Calculated properties

formula & case & theory & remark & result \\
\hline
Sn-doped InN (P63mc, 1.39% of In sites substituted, 4.5×10²⁰ cm⁻³) & periodically repeated neutral dopants, lattice constants fixed at the undoped r2SCAN values, no SOC & r2SCAN & not checked against measurements & carrier group velocity at the Fermi surface divided by that of the pristine host band, corrected for the array's zone folding 1; unfolded-band spectral weight at k$_F$ 99 %; Sn-projected weight of the band at E$_F$ 0.7 %; replaced-atom character of the undoped band at the Fermi surface 0.6 % \\
otherwise H-saturated diamond(001)-2×1 slab & reaction C2H4(g) → C2H4* (addition to dangling bonds; one C atom bonds to each site) at the two atoms of one dimer (bare C and bare C), 1.01 nm² supercell & r²SCAN+rVV10 & - & C-C distance at the transition state (a bond that the reaction forms, shorter of two) 2.22 Å; C-C distance at the transition state (a bond that the reaction forms, longer of two) 2.33 Å; lower bound on ν‡ (imaginary mode, absolute value) 821 cm⁻¹ \\